Calculated properties

Formula  Space group  System  Theory  Remark  Result
In-Ga-Zn oxide (amorphous, 3:2:1 metal atomic ratio)  -  Ga atom (bonded to 4 O; 3.86 Å from the defect) at an O vacancy with one H 2.3 Å away (charge -1; as H on metal; the missing O was bonded to 2 In and 2 Ga; the metals nearest to the vacant site are In at 1.8 Å, Ga at 2.2 Å, In at 2.4 Å, Ga at 2.4 Å and In at 2.8 Å)  r2SCAN  such values missed their lab check; a learned potential made the glass; metals trap two of the electrons, and in HSE06 such forms are almost never as stable as charge +1  ⁷¹Ga NMR quadrupolar coupling parameter C_Q -15.5 MHz; η (EFG) 0.64
monoclinic HfO2(001) between TaN(001) electrodes  -  O atom (bonded to 2 Hf at 1.90 to 1.95 Å with an angle of 140°; 2.5 Å from the defect's centre; 2.7 Å into the monoclinic HfO2(001) from the electrode's outer plane) at an O vacancy (1.9 Å into the monoclinic HfO2(001) from the electrode's outer plane) in a stack  LAK ΔSCF on r2SCAN geometries  atoms' shifts narrowly missed their lab check; one small model of the interface; the stack has a lower, rebuilt form; atoms move off their sites; the shift's zero is unsure by a few tenths of an eV  O 1s CLS vs. the average BE 3–5.5 Å from the metal in defect-free m-HfO2(001) -1.10 eV
H/β-Si3N4(0001) (reconstructed, no other adsorbates, H coverage 9.3 nm⁻²)  -  reaction H(g) → H(surface), 1.50 nm² cell  rev-vdW-DF2//r2SCAN+rVV10  not checked against measurements; a rebuilt layer, which a real surface needn't reach; its edge-sharing tetrahedra may be unusually reactive  ΔEr averaged over coverage from 0 to this value -3.59 eV
InGaZnO4 in a low-density amorphous state at 5.53 g/cm³  -  In atom (with a share of the trapped electrons; neighbours O at 2.11, 2.17, 2.21 and 2.54 Å; nearest metal Zn at 2.73 Å; 1.75 Å from the defect) at an O vacancy with one H 3.2 Å away (charge -1; as H on metal; the missing O was bonded to 3 In and 1 Ga; the metals nearest to the vacant site are Zn at 1.4 Å, In at 1.8 Å, In at 2.3 Å, Ga at 3.0 Å and Ga at 3.5 Å)  HSE06 on r2SCAN geometries  such values missed their lab check, which had only other elements; a learned potential made the glass; metals trap two of the electrons, and in HSE06 such forms are almost never as stable as charge +1; includes a lasting rearrangement of the glass  C_Q(¹¹⁵In) -306 MHz; η (EFG) 0.31
loss of one H atom from adsorbed Rh(CH2CHCHCH2) to the Rh(100) surface, leaving Rh(CH2CHCHCH)* and H*  -  -  optB88-vdW//rev-vdW-DF2  the same calculation in rev-vdW-DF2 missed its lab check  activation energy from the adsorbed reactant 0.55 eV
monoclinic zirconia  P21/c  Ga replacing Zr, charge +1, spin 1, about C1 symmetry  r2SCAN on HSE06 geometries  a lower, rearranged state exists  sum of Ga atomic spin populations -0.01 electrons; sum of O atomic spin populations 2.08 electrons; sum of Zr atomic spin populations -0.06 electrons
pristine Pt(111)  -  C atom (in C12H9Co2O6; bonded to O and Co; one of 2 alike) of reacted dicobalt hexacarbonyl tert-butylacetylene (split into C12H9Co2O6 (on Pt) and H (on Pt)), coverage 0.94 per nm²  PBEsol ΔSCF on r2SCAN+rVV10 geometries  its lab check passed, but had no case like this; other products may be lower  EB(C 1s) (EF = 0, calibrated to one experimental line) 286.02 eV
ferroelectric o-phase (Pca21) Hf0.5Zr0.5O2 (001) layer between two grounded W (110) contacts  -  8 cation planes thick, ordered alloy, bcc W strained to fit the film, abrupt single-domain model, polarization counted from cubic fluorite, with 1/2 O removed for each outermost cation at its top interface, at the top electrode  RPBE on r2SCAN+rVV10 geometries  the same calculation in r2SCAN+rVV10 missed its lab check; includes any change in the interface's bonding  switching-induced shift of the electron injection barrier (P away from minus toward the electrode) 0.36 eV
hydroxylated α-cristobalite SiO2(101) (single silanols, 4.9 OH/nm²)  -  band of the bend of OH bonded to Si (mixed with the Si-O stretch of OH bonded to Si; motion of the slab's own bonds; the higher in wavenumber of 2 such; 4 modes per cell) at the reacting site before the step O-SiMe3* + Al2Me6 → O-Al2Me5* + SiMe4 (earlier: SiMe3(NMe2) binds at O-H and loses NMe2 as HNMe2), 1.6 nm² cell  PBEsol  not checked against measurements  infrared band strength per cell for out-of-plane polarisation 47 km/mol
Mo at the Rh(111)/N-terminated wurtzite AlN(000-1) coincidence interface  -  one solute atom per 0.75 nm², matched at 4:3 surface cells, rotated by 30°, AlN strained by -0.1% and -0.1%  RPBE  not checked against measurements; an idealized interface, with no sites tried inside the AlN  E_seg,min (from a bulk Rh substitutional site, negative if bound) -0.23 eV
ZrCl4···CH3C(O)OH reactant complex on the gas-phase protonolysis pathway to Zr(CH3C(O)O)Cl3 + HCl  -  singlet  PBE0-D3(BJ)//ωB97X-D3(BJ)  not checked against measurements  enthalpy at 298 K with respect to the infinitely separated reactants -83.0 kJ mol⁻¹
La/Y co-doped o-HfO2 (nonpolar Pbcn, 3.12 cation% La, 3.12 cation% Y, 1.56% of O sites vacant for charge compensation)  -  stress-free, one quasi-random Hf30LaYO63 cell  r2SCAN+rVV10  not checked against measurements  shortest cell edge in the pseudocubic setting 4.953 Å; middle pseudocubic lattice parameter 5.212 Å; largest of the three pseudocubic cell lengths 5.667 Å
HZO  Pc  C replacing O complexed with La replacing Hf, polar orthorhombic phase, Hf and Zr in alternate (001) planes, charge -1, on the O site with 2 Hf at 2.12 to 2.24 Å and 2 Zr at 2.15 to 2.26 Å, atom: C with 1 O at 1.55 Å, 2 Zr at 2.12 to 2.36 Å, 1 Hf at 2.13 Å and 1 La at 2.47 Å, part of the defect  r2SCAN  -  net Bader charge on C in the ground state -0.96 e
interstitial O near the interfaces of the Hf0.5Zr0.5O2/SiO2 stack on Si(001)  -  0.1 Å into the amorphous Hf0.5Zr0.5O2 from interface 2, the first interface of SiO2 with Hf0.5Zr0.5O2, bonded to 1 Si + 2 Zr at charge 0, bonded to 1 Si + 2 Zr at charge -2  HSE06  one site in one model; shallow levels aren't counted; the defect moves or rebonds away from this site; its depth differs with its charge  most stable charge state over the full Si bandgap -2 e
bare β-Ga2O3(010)  -  F atom (bonded to Ga of the surface) of reacted MoF6 (split into F4Mo (on Ga and O) and 2 × F (on Ga)), coverage 0.73 per nm²  PBEsol ΔSCF on r2SCAN+rVV10 geometries  not checked against measurements; the surface is metastable, as it has a lower form; other products may be lower  EB(F 1s) − EB(F 1s, F bonded to Mo in MoF6 gas) -3.57 eV
WSe2  P63/mmc  2H polytype, in shear on (10-10) along [-12-10], other stresses relaxed  r2SCAN+rVV10  -  min. phonon freq. (17.5% shear strain, small-supercell q-points, excl. Γ acoustic modes, imaginary if < 0) 0.49 THz
In-Ga-Zn oxide (amorphous, 2:1:3 metal atomic ratio)  -  O atom (bonded to 1 In, 1 Ga and 1 Zn; 1.52 Å from the defect) at interstitial H (charge -1; as a hydroxyl; nearest metals Ga at 2.3 Å, Zn at 2.6 Å, Ga at 2.6 Å, In at 2.8 Å and In at 2.8 Å)  r2SCAN  such values missed their lab check; a learned potential made the glass; metals trap two of the electrons, and in HSE06 such forms are almost never as stable as charge +1; includes a lasting rearrangement of the glass  ¹⁷O quadrupolar coupling constant C_Q 2.71 MHz; η (EFG) 0.38
substitutional P on the Ru site at the RuAl(110)/Ti(0001) coincidence interface  -  one solute atom per 1.26 nm², matched at 10:18 surface cells, rotated by 5.3°, Ti strained by -2.2% and -4.2%  PBEsol  the same calculation in r2SCAN missed its lab check; an idealized interface, with no sites tried inside the Ti; the conductor would break within itself first  change in Griffith work of interfacial separation per solute atom (Rice-Wang, negative if embrittling), solute on the RuAl fracture surface -1.55 eV
reaction Ru(Me-amd)2(CO)2* → Ru(Me-amd)(CO)2* + Me-amd* on Ru(0001) precovered with 5.7 NH per nm²  -  1.59 nm² cell, Me-amd: N,N'-dimethylacetamidinate  optB88-vdW//rev-vdW-DF2  the same calculation in rev-vdW-DF2 missed its lab check on clean surfaces' barriers; the clean surface was searched harder than the layer; it binds differently on the clean surface  transition-state energy relative to that on the clean surface, both referenced to the gas phase 1.76 eV
oxygen vacancy (V_O) close to the interface between amorphous HfO2 and amorphous In2O3  -  1.0 Å into the amorphous HfO2 from interface 1, at a site bonded to 3 Hf + 1 In  HSE06  one site in one model  total spin magnetization in charge state +1 1 μB; d_min(Hf–Hf) across the vacancy, q = +1 3.48 Å; largest Hirshfeld-projected spin on any one atom, an In atom, charge state +1 0.31 μB
missing As atom with added F near the Al2O3-on-In-terminated-InAs(001) interface  -  2.0 Å into the InAs from interface 1, the upper cation-terminated (001) face of InAs against Al2O3  HSE06  one site in one model; a nearby site is lower; a lower state of another sort isn't counted; includes a wider rearrangement of the stack; the defect moves or rebonds away from this site; its depth differs with its charge; not checked against measurements  dissociation energy for release of a free F atom, defect charge q = +1 in both initial and final states 3.58 eV; energy gain on capture of a neutral F atom from vacuum (Fermi level at the InAs conduction-band minimum, positive if exothermic) 4.09 eV
α-quartz germanium dioxide  P3121  Al replacing Ge complexed with Al replacing Ge, charge -1, spin 1/2, about C1 symmetry, nucleus: Ge with 4 O at 1.71 to 1.76 Å, 3.97 Å from the atom with the most spin  PBEsol on HSE06 geometries  -  nuclear quadrupole coupling constant CQ of ⁷³Ge 22.6 MHz; Voronoi spin population of the atom 0.000 electrons
Re-doped InGaZnO4 (R3m, 11.1% of Zn sites substituted, 1.4×10²¹ cm⁻³)  -  crystal with Ga and Zn in separate layers, periodic array of neutral dopants, at the undoped r2SCAN lattice, site symmetry 1, no spin-orbit coupling  TASK on r2SCAN geometries  not checked against measurements; another form is close in energy, and other methods may prefer it  penetration of the Fermi level into the conduction band 1.180 eV
ZrCp(NMe2)3 adsorbed on a free monolayer of WS2  -  coverage 0.72 per nm², intact  HSE06-D3//r2SCAN+rVV10  not checked against measurements  adsorption energy, defined as E(adsorbate/surface) − E(surface) − E(free adsorbate) -1.13 eV
In-Ga-Zn oxide (amorphous, 1:1:2 metal atomic ratio)  -  O atom (bonded to 2 In and 1 Ga at 1.83 to 2.29 Å), defect-free, quenched sample 8  r2SCAN  such values missed their lab check; a learned potential made the glass  ¹⁷O quadrupolar coupling constant C_Q 4.78 MHz; η (EFG) 0.56
4H-SiC(0001) with each surface Si atom singly terminated by hydrogen  -  band of the Si-H stretch of SiH bonded to three C (4 modes per cell) at the reacting site after the step Si-H* + Hf(NMe2)4 → Si-Hf(NMe2)3* + HNMe2, 1.0 nm² cell  PBEsol  not checked against measurements; the product may have lower forms; rough, from few k-points  absolute IR intensity A per cell (E ∥ surface, both directions summed) 31 km/mol
carbon  Fd-3m  Au on a lattice site, charge -1, spin 1, about C3v symmetry, nucleus: C with 4 C at 1.50 to 1.57 Å, 2.57 Å from the atom with the most spin, mean of 6 alike  PBEsol on HSE06 geometries  -  isotropic ¹³C hyperfine coupling constant -3.90 MHz; anisotropic ¹³C HFC A_aniso (A∥ = A_iso + 2A_aniso) -0.61 MHz; Voronoi spin population of the atom 0.015 electrons
surface reaction Al(CH2CHCH2)* ⟶ Al* + CH2CHCH2* over aluminum-terminated NiAl (100)  -  -  harmonic transition-state theory on r2SCAN+rVV10//rev-vdW-DF2  the same calculation in rev-vdW-DF2 missed its lab check on barriers; the saddle has no imaginary mode on a rigid slab; the barrier may be too low, as DFT didn't follow the whole path  log10 k_fwd (s⁻¹) at 200 °C 9.1; log10 k_fwd (s⁻¹) at 300 °C 9.9; log10 k_fwd (s⁻¹) at 400 °C 10.5; base-10 logarithm of the per-site reverse rate constant in s⁻¹ at 300 °C and unit coverages 2.8
extra H atom placed interstitially in amorphous In-Ga-Sn-Zn oxide with In:Ga:Sn:Zn = 2:1:1:2  -  charge -1, as a hydroxyl whose O is bonded to Sn at 2.13 Å, In at 2.25 Å, In at 2.56 Å, with the next O 1.67 Å from H  r2SCAN  a learned potential made the glass; this method's wavenumbers just missed their lab check  harmonic vibrational frequency of the O-H stretch 2939 cm^-1; O–H bond distance 1.004 Å; Bader charge of H 0.61 e
Ni2Al3  P-3m1  Cu migration by the vacancy mechanism, on Al's site, paired with a vacancy of Al  optB86b-vdW on r2SCAN geometries  not checked against measurements; activation energies built on it missed their lab check  in-plane migration barrier, (001) plane 1.19 eV; upper bound on the barrier to 3D long-range migration, Em 1.29 eV; highest saddle-point energy for solute jumps, relative to the most stable solute–vacancy pair 1.19 eV
gas-phase abstraction MoH2(EtCp)2 + NH2 → MoH(EtCp)2 + NH3  -  -  ωB97X-D3(BJ)  -  change in entropy from reactants to products at 298 K and 1 bar 0.4 J/(mol K); ΔZPVE from reactants to products 14.7 kJ mol⁻¹
Cl_i point defect near the interface of a-Al2O3 on a-InGaZnO4  -  0.9 Å into the amorphous InGaZnO4 from interface 1, bonded to 1 Ga + 1 Zn at charge +1, bonded to 1 Ga + 1 Zn at charge -1  HSE06  one site in one model; a metastable level; the glass itself may hold the carrier; includes a wider rearrangement of the stack; involves a charge at which the stack's own anions bond to each other; the defect moves or rebonds away from this site; this method missed its lab check; includes rebonding  offset ΔQ of the potential energy minima in the configuration coordinate diagram, +1/0 14.4 amu^½ Å